Simulation summary

When hcp tin (P6_3/mmc) is calculated with optB88-vdW (remark: doubtful), the mean Fermi velocity ⟨v_F⟩ is 11.59 10⁵ m/s.